DFT results

Within SevenNet-l3i5 (machine-learned potential), GaInSb2 (C222) is found to have a Hill-averaged shear modulus GH of 16.22 GPa, an isotropic Young's modulus in the Voigt–Reuss–Hill (VRH) scheme of 43.68 GPa, a ν (Hill average) of 0.346, an aggregate compressional wave velocity VP of 3.191 km/s, a transverse acoustic velocity vT in polycrystalline form of 1.548 km/s and a Debye temperature from elastic constants of 174.3 K.
hafnium carbide (Fm-3m) (in the NbC lattice) was studied in DFT-r2SCAN, where its calculated band gap Eg equals 0.00 eV.
C15 CaPd2 (Fd-3m) was studied in revPBE, where its cell volume per atom equals 19.9 Å3/atom.
Within EAM (force field), AlMo3 (P4/mmm) (remark: doubtful: it relaxed to a cell whose proportions differ from the given one's by over 8%) is found to have a Hill-averaged shear modulus GH of 79.96 GPa, an isotropic Young's modulus in the Voigt–Reuss–Hill (VRH) scheme of 208.3 GPa, an elastic stiffness coefficient c11 of 301.8 GPa, an elastic stiffness coefficient c12 of 119.7 GPa, an elastic stiffness coefficient c13 of 121.8 GPa and an elastic stiffness coefficient c33 of 257.6 GPa.